Calculated properties

With DD-PBE0 + transition-state theory with r2SCAN prefactors, we obtain for H_i in a-In-Ga-O (In:Ga = 2:1) (mean over samples) (remark: a learned potential made the glass; the activation energy is too high, to judge by measurements) a log10 of the defect's diffusivity in cm²/s (charge +1, at 100 °C) of -19.0, a log10 of the defect's diffusivity in cm²/s (charge +1, at 200 °C) of -15.3, a log10 of the defect's diffusivity in cm²/s (charge +1, at 300 °C) of -12.8 and a log10 of the defect's diffusivity in cm²/s (charge +1, at 400 °C) of -11.1. Calculations on H_i in a-Ga-Zn-O (Ga:Zn = 5:1) (174-atom sample no. 5) with r2SCAN + transition-state theory (remark: a learned potential made the glass; the activation energy is too high, to judge by measurements) yield a log10 of the defect's diffusivity in cm²/s (charge +1, at 100 °C) of -17.4, a log10 of the defect's diffusivity in cm²/s (charge +1, at 200 °C) of -14.2, a log10 of the defect's diffusivity in cm²/s (charge +1, at 300 °C) of -12.1 and a log10 of the defect's diffusivity in cm²/s (charge +1, at 400 °C) of -10.6. Calculations on H interstitial defect in amorphous InGaZnO4, cooling rate = 270 K/ps (mean over samples) with DD-PBE0 + transition-state theory with r2SCAN prefactors (remark: a learned potential made the glass; the activation energy is too high, to judge by measurements) yield a log10 of the defect's diffusivity in cm²/s (at 100 °C, Fermi level at the conduction band minimum, with trapping at charge -1) of -21.2, a log10 of the defect's diffusivity in cm²/s (at 200 °C, Fermi level at the conduction band minimum, with trapping at charge -1) of -16.9, a log10 of the defect's diffusivity in cm²/s (at 300 °C, Fermi level at the conduction band minimum, with trapping at charge -1) of -14.1 and a log10 of the defect's diffusivity in cm²/s (at 400 °C, Fermi level at the conduction band minimum, with trapping at charge -1) of -12.2. Calculations on O vacancy in amorphous In–Zn–O with a cation ratio In:Zn of 2:1 (168-atom sample no. 6) with HSE06 + transition-state theory with r2SCAN prefactors (remark: a learned potential made the glass; not checked against measurements) yield a log10 of the defect's diffusivity in cm²/s (charge +2, at 100 °C) of -13.6, a log10 of the defect's diffusivity in cm²/s (charge +2, at 200 °C) of -11.1, a log10 of the defect's diffusivity in cm²/s (charge +2, at 300 °C) of -9.4 and a log10 of the defect's diffusivity in cm²/s (charge +2, at 400 °C) of -8.3. With HISS + transition-state theory with r2SCAN prefactors, we obtain for interstitial H in a non-crystalline In-Ga-Zn mixed oxide (In:Ga:Zn = 2:3:1 by moles of metal) (mean over samples) (remark: a learned potential made the glass; the activation energy is too high, to judge by measurements) a log10 of the defect's diffusivity in cm²/s (charge +1, at 100 °C) of -20.8, a log10 of the defect's diffusivity in cm²/s (charge +1, at 200 °C) of -16.7, a log10 of the defect's diffusivity in cm²/s (charge +1, at 300 °C) of -14.0 and a log10 of the defect's diffusivity in cm²/s (charge +1, at 400 °C) of -12.1. Calculations on H_i in a-In-Zn-O (In:Zn = 1:1) (mean over samples) with HISS + transition-state theory with r2SCAN prefactors (remark: a learned potential made the glass; the activation energy is too high, to judge by measurements) yield a log10 of the defect's diffusivity in cm²/s (at 100 °C, Fermi level at the conduction band minimum, with trapping at charge -1) of -18.1, a log10 of the defect's diffusivity in cm²/s (at 200 °C, Fermi level at the conduction band minimum, with trapping at charge -1) of -14.5, a log10 of the defect's diffusivity in cm²/s (at 300 °C, Fermi level at the conduction band minimum, with trapping at charge -1) of -12.2 and a log10 of the defect's diffusivity in cm²/s (at 400 °C, Fermi level at the conduction band minimum, with trapping at charge -1) of -10.6. Calculations on H_i in a-In-Ga-O (In:Ga = 3:1) (180-atom sample no. 6) with DD-PBE0 + transition-state theory with r2SCAN prefactors (remark: a learned potential made the glass; the activation energy is too high, to judge by measurements) yield a log10 of the defect's diffusivity in cm²/s (charge +1, at 100 °C) of -15.1, a log10 of the defect's diffusivity in cm²/s (charge +1, at 200 °C) of -12.5, a log10 of the defect's diffusivity in cm²/s (charge +1, at 300 °C) of -10.8 and a log10 of the defect's diffusivity in cm²/s (charge +1, at 400 °C) of -9.6. With HSE06 (relaxed in HSE06) + transition-state theory with r2SCAN prefactors, we obtain for interstitial H in amorphous In-Ga-Zn oxide (In:Ga:Zn = 1:4:1) (174-atom sample no. 3) (remark: a learned potential made the glass; the activation energy is too high, to judge by measurements) a log10 of the defect's diffusivity in cm²/s (at 100 °C, Fermi level at the conduction band minimum, with trapping at charge -1) of -19.4, a log10 of the defect's diffusivity in cm²/s (at 200 °C, Fermi level at the conduction band minimum, with trapping at charge -1) of -15.7, a log10 of the defect's diffusivity in cm²/s (at 300 °C, Fermi level at the conduction band minimum, with trapping at charge -1) of -13.3 and a log10 of the defect's diffusivity in cm²/s (at 400 °C, Fermi level at the conduction band minimum, with trapping at charge -1) of -11.6. With DD-PBE0 + transition-state theory with r2SCAN prefactors, we obtain for H_i in a-In-Ga-O (In:Ga = 1:1) (180-atom sample no. 4) (remark: a learned potential made the glass; the activation energy is too high, to judge by measurements) a log10 of the defect's diffusivity in cm²/s (at 100 °C, Fermi level at the conduction band minimum, with trapping at charge -1) of -21.9, a log10 of the defect's diffusivity in cm²/s (at 200 °C, Fermi level at the conduction band minimum, with trapping at charge -1) of -17.4, a log10 of the defect's diffusivity in cm²/s (at 300 °C, Fermi level at the conduction band minimum, with trapping at charge -1) of -14.5 and a log10 of the defect's diffusivity in cm²/s (at 400 °C, Fermi level at the conduction band minimum, with trapping at charge -1) of -12.4. Calculations on O-vacancy defect in a-In-Ga-Zn-O of metal composition In:Ga:Zn = 2:1:3 (atomic) (mean over samples) with r2SCAN + transition-state theory (remark: a learned potential made the glass; not checked against measurements) yield a log10 of the defect's diffusivity in cm²/s (charge +2, at 100 °C) of -19.2, a log10 of the defect's diffusivity in cm²/s (charge +2, at 200 °C) of -15.4, a log10 of the defect's diffusivity in cm²/s (charge +2, at 300 °C) of -12.9 and a log10 of the defect's diffusivity in cm²/s (charge +2, at 400 °C) of -11.2. Calculations on interstitial H in amorphous Ga-Zn oxide (Ga:Zn = 1:1) (162-atom sample no. 7) with HSE06 + transition-state theory with r2SCAN prefactors (remark: a learned potential made the glass; the activation energy is too high, to judge by measurements) yield a log10 of the defect's diffusivity in cm²/s (at 100 °C, Fermi level at the conduction band minimum, with trapping at charge -1) of -18.9, a log10 of the defect's diffusivity in cm²/s (at 200 °C, Fermi level at the conduction band minimum, with trapping at charge -1) of -15.2, a log10 of the defect's diffusivity in cm²/s (at 300 °C, Fermi level at the conduction band minimum, with trapping at charge -1) of -12.8 and a log10 of the defect's diffusivity in cm²/s (at 400 °C, Fermi level at the conduction band minimum, with trapping at charge -1) of -11.1. Calculations on H_i in a-In-Zn-O (In:Zn = 1:5) (150-atom sample no. 3) with HISS + transition-state theory with r2SCAN prefactors (remark: a learned potential made the glass; the activation energy is too high, to judge by measurements) yield a log10 of the defect's diffusivity in cm²/s (charge +1, at 100 °C) of -17.4, a log10 of the defect's diffusivity in cm²/s (charge +1, at 200 °C) of -13.9, a log10 of the defect's diffusivity in cm²/s (charge +1, at 300 °C) of -11.7 and a log10 of the defect's diffusivity in cm²/s (charge +1, at 400 °C) of -10.2.